First-principles data

According to r2SCAN, an H atom (neighbours In at 1.83 Å (which has 5 O); nearest O at 2.46 and 2.52 Å) at interstitial H (charge -1; as H on metal; nearest metals In at 1.8 Å, Ga at 2.2 Å, Zn at 2.6 Å, Zn at 2.7 Å and Ga at 2.9 Å) in amorphous oxide with a metal composition of In:Ga:Zn = 5:1:6 (remark: such values missed their lab check, which had only other elements; a learned potential made the glass; usually not the lowest form at this charge) has a ²H quadrupolar coupling constant (C_Q) of 0.038 MHz and an asymmetry ηQ of the quadrupole coupling tensor of 0.24.

At the HSE06//r2SCAN+rVV10 level, the reaction O(surface) + H2S(g) → S(surface) + H2O(g) on initially bare tetragonal SrTiO3(001), SrO-ended, after replacing 7.4 O per nm² by S (1.21 nm² cell) (remark: not checked against measurements; a rebuilt layer, which a real surface needn't reach) shows a mean energy of reaction for building up this coverage from zero of -0.31 eV and an average reaction energy from 5.0 per nm² to this coverage of 0.71 eV.

According to r2SCAN+rVV10, the tetragonal (P42/nmc) phase of Hf0.75Zr0.25O2 doped with Al on 6.25% of cation sites, with 1.56% of the O sites vacant for charge compensation (no applied stress, one SQS realization with cell contents Hf23Zr7Al2O63) (remark: the tetragonal cell is distorted, and is tetragonal only on average; the cell is held, and may deform if free) has an effective polar optical phonon frequency of 205 cm-1.

According to PBEsol on r2SCAN geometries, the point defect Be_Al in Ru2Al3 (I4/mmm) (most favorable crystallographically distinct site) (remark: not checked against measurements) has a defect formation energy of dissolved Be, chemical potentials fixed by bulk Be and bulk Al of 0.85 eV.

At the HSE06 level, the Al_Si–B_Si complex in hafnon (hafnium silicate) (charge -1, spin 1/2, about Cs symmetry, nucleus: O with 1 B at 1.45 Å and 2 Hf at 2.13 to 2.25 Å, 2.5 Å from the atom with the most spin, mean of 2 alike) shows a l = 1 component of the spin population in the atom's PAW sphere of 0.038 electrons.

At the PW6B95-D3(BJ)//ωB97X-D3(BJ) (ωB97X-V for some structures) level, the post-reaction complex of the ligand exchange WO(CH3)F3 + Al(CH3)3 → WO(CH3)2F2 + Al(CH3)2F in the gas phase (spin multiplicity 1) (remark: not checked against measurements) shows a H_rel (298 K, separated reactants as zero) of -174.7 kJ/mol.

According to RPBE//r2SCAN+rVV10, the reaction Ni* + Cl* + H(Me2amd)(g) → Ni(Me2amd)* + HCl(g) (Me2amd = N,N'-dimethylacetamidinate) at the added Ni atom (originally bonded to 4 Cl) on NiCl2(10-14) with an extra NiCl2 formula unit (in-plane supercell area: 1.44 nm2) (remark: not checked against measurements; its electronic state is in doubt) has a reaction energy of ligand uptake of 0.12 eV.

According to RPBE, diffusion of the pair of substitutional Ag and a vacancy on Ni sites in bulk CsCl-type NiAl (remark: not checked against measurements) has an Em of 2.33 eV.

At the PBEsol ΔSCF on r2SCAN+rVV10 geometries level, a surface Ir atom (bonded to 9 Ir, and to Si of the adsorbate; 0.1 Å above the adsorbate-free surface's top heavy atom) beside intact adsorbed SiH3 on pristine iridium (111) substrate (coverage 0.98 × 10¹⁴ cm⁻²) (remark: its lab check passed, but had no case like this; at best metastable, as a reacted form is lower) shows an Ir 4f7/2 BE (vs. EF, one-point calibration to experiment) of 60.40 eV and an Ir 4f7/2 relative binding energy (substrate line set to zero) of -0.41 eV.

According to HSE06-D3(BJ) on r2SCAN+rVV10 geometries, a two-layer WSSe stack with atomic planes Se, W, S, S, W, Se from bottom to top, under interlayer sliding from AbA BcB into AbA CaC stacking (P⊥ = 4 GPa, sites bottom → top, anions uppercase) (remark: not checked against measurements) has a Δ(V_vac,top − V_vac,bottom) of 224.2 mV and a magnitude of ΔP_2D/2 on switching (out-of-plane dipole per unit area) of 0.993 pC/m.

At the harmonic transition-state theory on RPBE//rev-vdW-DF2 level, the SiH2Cl2* → SiHCl2* + H* step on Si-terminated TaSi2(10-12) at a N(CH3)2 precoverage of 3.9 nm⁻² (periodic surface cell of 1.53 square nanometres) (remark: the layer rearranges into a higher form than its reference, and a lower one may exist; getting through the layer probably has a higher barrier) shows a log10 of the reactive sticking coefficient at 300 °C, neglecting site blocking by the layer of -15.2.

At the PBEsol ΔSCF on r2SCAN+rVV10 geometries level, a C atom (bonded to 3 H and Si; one of 3 alike) of intact adsorbed SiMe3Cl on hexagonal La2O3 with a bare (0001) surface (coverage 0.83 × 10¹⁴ cm⁻²) (remark: not checked against measurements; at best metastable, as a reacted form is lower; a little less sure, as it converged slowly) shows a C 1s XPS chemical shift vs. C bonded to 3 H and one Si in gas-phase TMCS of -0.88 eV.

According to rev-vdW-DF2, bond scission in SiF4* yielding SiF3* + F* on Si-terminated Mo3Si(110) after adsorption of an additional 14.8 Si atoms nm⁻² (periodic surface cell of 1.35 square nanometres) (remark: this method missed its lab check on clean surfaces' barriers; the layer has a lower arrangement that the search missed) has an activation barrier relative to the adsorbed reactant of 1.08 eV, an Ea,app (from the gas-phase reactant) of 0.83 eV and a ΔETS relative to the clean surface (gas-phase reference for both) of 0.39 eV.

According to r2SCAN+rVV10 on rev-vdW-DF2 geometries, an ordered monolayer of the phosphonic acid C6H7O3P (R-PO(OH)2 → RPO3H* + H*, R = phenyl, H* on a surface anion) on bare AlN(10-10) (2.59 molecules per nm², 2 per cell) (remark: not checked against measurements; protons moved, so the layer isn't quite the equation's product) has a reaction energy per molecule relative to the uncoated surface and gas-phase molecules (negative = favorable) of -7.06 eV.

According to PBEsol ΔSCF on r2SCAN+rVV10 geometries, an N atom (bonded to H and 2 C, and to Al of the surface) of intact adsorbed HNEtMe on pristine α-Al2O3(0001) (coverage 0.73 × 10¹⁴ cm⁻²) (remark: not checked against measurements) has a core-level N 1s binding-energy shift (relative to N bonded to H and 2 C in gaseous HNEtMe) of 1.40 eV.

According to DD-PBE0 on HSE06 geometries, As on Ge's site next to F on O's site in rutile GeO2 (P42/mnm) (charge +1, spin 1/2, about Cs symmetry, nucleus: As with 5 O at 1.78 to 1.94 Å, part of the defect and with the most spin) (remark: this charge is never the stable one; the isotropic part lacks core polarization) has a Fermi contact hyperfine constant of ⁷⁵As of 6987 MHz and an axial hyperfine interaction parameter b for ⁷⁵As (where A∥ = a + 2b) of 60.3 MHz.

At the r2SCAN level, the Al_In–Zr_In complex in bixbyite indium oxide (Ia-3) (+1 charge state, at the In site coordinated by 6 O (2.18 Å) and the one coordinated by 6 O (2.13–2.23 Å)) shows an O QTAIM charge (single atom, 3.0 Å from the defect centre, lower-valued of 2 site types there) of -1.38 e, a partial charge q from Bader analysis of one O atom 3.0 Å away from the defect center, the higher in signed value of 2 types there of -1.32 e, a Bader partial charge q on one oxygen atom lying 3.6 Å from the defect center of -1.28 e, a mean Bader charge on 2 O atoms at 3.7 Å from the defect centre of -1.29 e, a Bader partial charge q on one indium atom lying 3.8 Å from the defect center of 1.92 e and a Bader partial charge q on one oxygen atom lying 3.8 Å from the defect center of -1.38 e.

At the HSE06 on r2SCAN geometries level, an O atom (bonded to 1 In, 1 Ga and 1 Zn; 2.78 Å from the defect) at an O vacancy holding one H (charge +1; as H on metal; the missing O was bonded to 1 In, 1 Ga and 2 Zn; nearest metals Ga at 1.8 Å, Zn at 2.2 Å, In at 2.5 Å, Zn at 2.9 Å and Ga at 3.2 Å) in amorphous oxide with a metal composition of In:Ga:Zn = 1:1:2 (remark: such values missed their lab check; a learned potential made the glass) shows a C_Q (e²qQ/h) of ¹⁷O of 3.70 MHz.

According to r2SCAN on HSE06 geometries, the Ga_Si–P_Si complex in alpha-quartz silica (charge +1, spin 1/2, about C1 symmetry, nucleus: Ga with 4 O at 1.75 to 1.92 Å, part of the defect, 1.92 Å from the atom with the most spin) (remark: HSE06, which gave the structure, may spread the hole too far; the isotropic part lacks core polarization; in a test radical the isotropic part was over 25% off the all-electron value) has a gallium-69 contact hyperfine constant of -91.0 MHz and an axial hyperfine coupling constant b of ⁶⁹Ga (with A∥ = a + 2b) of 2.04 MHz.

According to HSE06, the In_Zn–H_i complex in zinc oxide (ZnO) (spin magnetic moments of 1 and 0 μB in charge states +1 and 0, respectively, metastable in charge state +1) (remark: one charge is never the lowest (negative U); the pair isn't bound at some charges; from an extrapolated curve; such barriers missed their lab check, and real ones can be far lower) has a height of the crossing point above the initial-state minimum in the configuration coordinate diagram, electron capture at q = +1 of 0.01 eV.

At the r2SCAN+rVV10//rev-vdW-DF2 level, CH2NCCH adsorbed on θ-CuAl2(101) (Al/Cu-terminated) (remark: the same calculation in rev-vdW-DF2 missed its lab check on binding energies) shows a harmonic-oscillator adsorption free energy at 10 Pa, 200 °C of -1.56 eV, a harmonic-oscillator adsorption free energy at 10 Pa, 300 °C of -1.27 eV and a harmonic-oscillator adsorption free energy at 10 Pa, 400 °C of -0.98 eV.

At the r2SCAN with half a core hole level, an O atom (neighbours Ga at 1.91 Å (which has 5 O), In at 2.12 Å (6 O), In at 2.13 Å (5 O); 2.78 Å from the defect) at an O vacancy (charge 0; the missing O was bonded to 1 In and 2 Ga; nearest metals In at 1.5 Å, Ga at 1.8 Å, Ga at 2.5 Å, Ga at 3.4 Å and Ga at 3.7 Å) in non-crystalline In-Ga oxide of metal composition In:Ga = 1:5 (spectral broadening 1 eV, measured ZnO peak used as the energy calibration standard) (remark: such values missed their lab check; a learned potential made the glass) shows a X-ray absorption onset E_onset at the O K edge (0.25 Mb criterion) of 531.43 eV, a centroid energy of the O K-edge absorption spectrum between 528 and 548 eV of 538.72 eV, a photon energy of the 1st of 4 absorption maxima at the oxygen K edge of 533.2 eV, a photon energy of O K-edge absorption peak 2 of 4 of 535.5 eV, an O K-edge XANES peak position (peak 3 of 4) of 539.0 eV and a 4th peak energy in O K-XANES (of 4 peaks) of 543.1 eV.

According to RPBE on rescaled r2SCAN geometries, a suspended 0.58 nm diameter [2-1-10]-oriented nanowire of ditantalum nitride (Ta2N) (P-3m1) (6-atom Ta4N2 repeat unit) has a density of states at the Fermi level of 0.566 states/(eV atom).

At the r2SCAN level, an extra Br atom in amorphous Ti37Al27C36 (in one cell, at the highest saddle of the easiest endless path, with nearby atoms Ti 2.43, Al 2.45, Al 2.52, Ti 2.77 Å away) (remark: a learned potential made the glass) shows an approx. partial volume V_Br of 25.0 Å3 and a maximum host-atom displacement d_max (found for aluminum) of 1.22 Å.

According to harmonic transition-state theory on r2SCAN+rVV10//rev-vdW-DF2, Ru(CO)5* → Ru(CO)4* + CO* on NH-precovered Ru(0001) (7.5 NH/nm²) (periodic surface cell of 1.59 square nanometres) (remark: the same calculation in rev-vdW-DF2 missed its lab check on clean surfaces' barriers; a ligand is bound by another atom than usual; an adsorbed state may be short-lived; it may split as it lands; the layer has a lower arrangement that the search missed; may be too fast, as any rise to the separated fragments isn't counted) has a lg(k_fwd/s⁻¹) at 200 °C of 11.8, a lg(k_fwd/s⁻¹) at 300 °C of 12.0 and a lg(k_fwd/s⁻¹) at 400 °C of 12.1.

According to HSE06, the C_O–N_O complex in HZO (HfZrO4) (Pc) (polar orthorhombic phase, Hf and Zr in alternate (001) planes, charge 0, spin 1/2, on the O site with 2 Hf and 2 Zr at a mean 2.19 Å and the O site with 2 Hf and 2 Zr at a mean 2.19 Å, about C1 symmetry, nucleus: C with 1 N at 1.43 Å, 2 Zr at 2.19 to 2.20 Å and 2 Hf at 2.38 to 2.60 Å, part of the defect and with the most spin) has a ¹³C Fermi contact term a of 42.3 MHz, a ¹³C anisotropic hyperfine parameter b (A∥ = a + 2b) of 49.9 MHz, a net unpaired spin inside the atomic Voronoi polyhedron of 0.537 electrons, a s-orbital spin population in the atom's PAW sphere of 0.015 electrons and a l = 1 component of the spin population in the atom's PAW sphere of 0.269 electrons.

At the PBEsol ΔSCF on r2SCAN+rVV10 geometries level, an O atom (bonded to C, and to Hf of the surface) of intact adsorbed RuCpEt(CO)2 on hydroxylated monoclinic HfO2(-111) surface (2.3 terminal OH/nm², 2.3 bridging OH/nm²) (coverage 0.76 × 10¹⁴ cm⁻²) (remark: not checked against measurements) shows a core-level O 1s binding-energy shift (relative to O bonded to C in gaseous RuCpEt(CO)2) of -0.15 eV.

According to HSE06 on r2SCAN+rVV10 geometries, Mn in place of Al at the 180° domain wall on (11-20) in wurtzite AlN (the armchair inversion boundary, charge -1, one defect per 107 Å² of wall) (remark: not checked against measurements; uncorrected for its images' field, which can attract the wall) has an E_bind (defect–wall, positive when attractive) of 0.020 eV and an absolute difference in defect energy between the two domains of 0.000 eV.

According to PBEsol, perovskite-type SrZrO3 in which magnesium replaces 1 of the zirconium atoms and lanthanum replaces 2 of the strontium atoms in 8 formula units (most stable configuration found, fully relaxed, P1 symmetry, pseudocubic a ≤ b ≤ c, clamped single-domain values at 0 K) (remark: the same calculation in r2SCAN+rVV10 missed its lab check; the cell is polar, so this may be a frozen ferroelectric's response) has an orientationally averaged static dielectric constant of 33.6, a static dielectric constant ε0 in the a direction of 34.9, a b-axis static dielectric constant of 32.8 and an εc(0) of 33.1.

At the one-shot HSE06 on r2SCAN+rVV10 orbitals and geometries level, a free-standing (101) film of 4 cation layers cut from anatase (I41/amd) TiO2 (2×1 cell, with 1 × (O replaced by 2 Cl) on each face per 39 Å² cell) (remark: not checked against measurements; the k-mesh can miss a band edge) shows an ionization energy averaged over both surfaces of 9.09 eV.

At the HSE06 level, the point defect B_Ga in gallium nitride (GaN) (μi = μi(pure element) for every species) (remark: not checked against measurements) shows an E_form at the VBM (q = +1) of 0.42 eV.

At the HSE06 on HSE06+D3(BJ) geometries level, a Mo atom (bonded to 5 S at 2.37 to 2.40 Å; 2.3 Å from the defect's centre; 3.0 Å into the monolayer MoS2 from the other interface) at an S vacancy (charge -2; spin moment 2 μB; 1.5 Å into the monolayer MoS2 from the interface) in a stack of 1L MoS2 covered by amorphous HfO2 (remark: one small model of the interface) shows a ground-state IAO charge of Mo of 0.31 e.